{"compound": "gaseous TiCl3Br", "system": "name: bromotrichlorotitanium", "method": "PBE0-D3(BJ)//ωB97X-D3(BJ)", "VIE [eV]": 10.91}
{"compound": "silicon", "system": "B–Mn defect pair (B_{Si}–Mn_{i}), most stable configuration of each charge state", "method": "DD-r2SCAN", "P_min (q = 0), lowest principal value of the elastic dipole tensor Pij (P > 0 for expansion) [eV]": -8.5, "P2 (q = 0), elastic dipole tensor eigenvalue with P1 ≤ P2 ≤ P3 (positive for expansion) [eV]": -6.3, "elastic dipole tensor, max. principal value (q = 0, > 0 for expansion) [eV]": -5.2}
{"compound": "amorphous indium gallium zinc oxide with an atomic ratio of In:Ga:Zn = 5:1:6", "system": "Zn atom (bonded to 4 O; 3.33 Å from the defect) at an O vacancy holding two H (charge +2; as one H on metal and a hydroxyl; the missing O was bonded to 1 In, 1 Ga and 1 Zn; nearest metals Zn at 1.7 Å, Ga at 2.0 Å, In at 2.8 Å, Zn at 3.3 Å and Zn at 3.3 Å)", "method": "LAK on r2SCAN geometries", "remark": "such values missed their lab check; a learned potential made the glass", "C_Q(⁶⁷Zn) [MHz]": 23.9}
{"compound": "SnO2 (tetragonal, P42/mnm) with 6.25% Ta occupancy of the Sn site (1.7×10²¹ cm⁻³)", "system": "neutral dopants on a regular lattice, r2SCAN cell of the dopant-free crystal, SOC off", "method": "LAK on r2SCAN geometries", "remark": "not checked against measurements; dopant states pin the Fermi level, so the carrier count is an estimate", "height of the Fermi level above the conduction band bottom for rigid-band doping of the pure crystal to the same free-electron density [eV]": 1.346, "D(EF) for rigid bands of the pure host at matched electron density [per eV per cm³]": 1.9e+21}
{"compound": "a-SiO2 (4.1 OH/nm²)", "system": "reaction [C5H13O2Si]* + Ru(tmm)(CO)3 → [C5H13O2Si]Ru(tmm)(CO)2* + CO (Ru(tmm)(CO)3 = tricarbonyl(trimethylenemethane)ruthenium) at a full inhibitor layer of trimethoxy(propyl)silane (bound by Si(nPr)(OMe)3 + H* → SiC5H13O2* + CH4O; 2.8 per nm²), lateral cell area 1.45 nm², under 10 Pa of gas", "method": "transition-state theory on optB88-vdW//r2SCAN+rVV10", "remark": "not checked against measurements; one patch of a glass that a learned potential made; the separated products may be too high; the slab has a lower form; with estimated vibrations", "kB T² d ln k_des/dT for the gaseous product at 250 °C [eV]": 0.23, "log10(k_des/s⁻¹) of the gaseous product at 250 °C": 11.2}
{"compound": "MoH2(EtCp)2 adsorbed on Mo(110)", "method": "optB88-vdW//rev-vdW-DF2", "remark": "the same calculation in rev-vdW-DF2 missed its lab check on binding energies", "free energy of adsorption with harmonic vibrational contributions at 200 °C and 10 Pa [eV]": -3.34, "free energy of adsorption with harmonic vibrational contributions at 300 °C and 10 Pa [eV]": -3.04, "free energy of adsorption with harmonic vibrational contributions at 400 °C and 10 Pa [eV]": -2.76}
{"compound": "titanium aluminide", "space_group": "P4/mmm", "system": "titanium atoms randomly occupying aluminum lattice sites, Al-site fraction 24%, overall site fraction 11.8/100", "method": "PBEsol", "closest Al···Al contact [Å]": 2.78, "d_min(Al–Ti) [Å]": 2.75, "closest Ti···Ti contact [Å]": 2.71}
{"compound": "short-circuited thin-film capacitor of (001)-oriented P4mm PbTiO3 contacted by the SrO planes of two SrIrO3(001) electrodes", "system": "17 cation planes thick, ending in TiO2, cubic perovskite SrIrO3 strained to fit the film, abrupt single-domain model, at the interface that the polarization points away from", "method": "r2SCAN+rVV10", "remark": "not checked against measurements", "area-normalised count of contacts from film titanium to electrode oxygen [per nm²]": 6.6, "d_min(Ti_film–O_electrode) [Å]": 2.16, "average Ti(film)–O(electrode) bond length [Å]": 2.16, "area-normalised count of contacts from film oxygen to electrode strontium [per nm²]": 26.6, "d_min(O_film–Sr_electrode) [Å]": 2.60, "average O(film)–Sr(electrode) bond length [Å]": 2.60}
{"compound": "amorphous Ga-Zn-O (Ga:Zn = 1:2)", "method": "r2SCAN", "remark": "a learned potential made the glass", "average QTAIM (Bader) atomic charge of Ga [e]": 1.94, "average QTAIM (Bader) atomic charge of Zn [e]": 1.31, "average QTAIM (Bader) atomic charge of O [e]": -1.30}
{"compound": "a-InGaZnO4 (6.9 OH/nm²)", "system": "reaction HfCl4 → HfCl3* + Cl* at a full inhibitor layer of (dimethylamino)trimethylsilane (bound by SiMe3(NMe2) + H* → SiC3H9* + C2H7N; 3.4 per nm²), 1.16 nm² supercell", "method": "HSE06-D3(BJ)//r2SCAN+rVV10", "remark": "not checked against measurements; from a constrained structure, not a true saddle; one patch of a glass that a learned potential made; the slab has a lower form", "energy of the transition state with respect to the separated reactants [eV]": 0.96, "activation energy Ea referenced to the adsorbed state [eV]": 1.44, "ETS(inhibited) − ETS(uninhibited), each at its best site [eV]": 2.82}
{"compound": "unsupported 6-cation-layer slab model of the rutile (P42/mnm) TiO2 (100) surface", "system": "2×2 supercell, 8 H2O adsorbed on each surface per 54 Å² cell", "method": "r2SCAN+rVV10", "remark": "not checked against measurements; these methods wrongly put other TiO2 phases below rutile", "formation energy from bulk rutile (P42/mnm) and free H2O molecules at 0 K [meV per cation]": -299.5}
{"compound": "the second intermediate in the aqueous cleavage of the Si-Si bond of SiH2(OH)-SiH(SiH3)2 (a cluster model of silicon) by HF2⁻", "system": "3 further explicit waters, etchant at 1 mol/L, associative path; at this point: with the bond broken and a new group on the center", "method": "B3LYP-D4/C-PCM", "length of the Si–Si bond to the leaving group [Å]": 4.060, "internuclear separation R(Si–F) of the new bond [Å]": 1.631, "entering group–reaction centre–leaving group bond angle [deg]": 165}